* ζ-FeZn₁₃, +3% shear strain between [100] and [010]: WC density of states within about 0.4 eV of the Fermi level 0.298 states/eV per atom